Calculated properties

Q: What does DFT-PBEsol give for Au4Ag3 (I4/mmm)?
A: The formation energy per atom is -0.03 eV atom⁻¹.

Task: estimate the AM05 result for PdPt2Sb2 (R-3m).
Answer: formation energy per atom -0.29 eV atom⁻¹

Q: What does DFT (LDA) give for ordered InAl0.5Ga0.5NSb (Pm)?
A: The formation energy per atom is -0.16 eV atom⁻¹.

Q: What does PET-MAD-S 1.6 (machine-learned potential) give for SrPd2P4 (I4/mmm)?
A: The formation energy per atom is -0.69 eV atom⁻¹.

Q: What does DFT-HSE06 give for ZnIn2SnN4 (I-4) (remark: doubtful: it includes the strain energy of another functional's geometry)?
A: The formation energy per atom is 0.07 eV atom⁻¹.

Task: estimate the r2SCAN+rVV10 result for In2N (R-3m) (remark: doubtful: it includes the strain energy of another functional's geometry).
Answer: formation energy per atom 0.14 eV atom⁻¹

Q: What does r2SCAN+rVV10 give for CdFeSn (P4/nmm)?
A: The formation energy per atom is 0.21 eV atom⁻¹.

Task: estimate the SevenNet-0 (machine-learned potential) result for Sr3Ca3Co2CuAl3 (Cm).
Answer: formation energy per atom -0.13 eV atom⁻¹

Task: estimate the DFT-PBEsol result for Ge3Te (P4/mmm).
Answer: formation energy per atom 0.15 eV atom⁻¹

Q: What does r2SCAN+SOC give for Y2SeS2 (C2/c)?
A: The formation energy per atom is -2.35 eV atom⁻¹.

Q: What does DFT-PBEsol give for NaAgAsCl6 (C2)?
A: The formation energy per atom is -0.84 eV atom⁻¹.

Task: estimate the optB88-vdW result for CaLa2Ir (R-3m) (remark: doubtful: it includes the strain energy of another functional's geometry).
Answer: formation energy per atom -0.46 eV atom⁻¹